[DFT (r2SCAN)] RuNi3Nb8 (space group #12) (remark: without LO-TO splitting): highest phonon wavenumber at q = 0 (without LO–TO splitting) = 261 cm-1